Calculated properties

Q: What does MS1 give for a neutral Se interstitial (Se(i)) in PdTeSe in P2_1/m (periodic cell with 48 atoms)?
A: The electronic density of states near the Fermi level (within about 0.4 eV) is 0.454 states/eV per atom.